DFT results

Compound & Symmetry & Case & Theory & Calculated band gap [eV] \\
\hline
Y2ScInN4 & No. 119 & under biaxial strain of +4.5% in the (001) plane, other dimensions fixed & HSE06 & 1.84 \\